1. MgAg2SnSe4 [I-42m], under biaxial strain of +1% in the (100) plane: AM05 calculated energy band gap 0.00 eV
2. TaNbPt [Fmmm], lattice fixed to that of TaNbCo: HSE06 calculated energy band gap 0.00 eV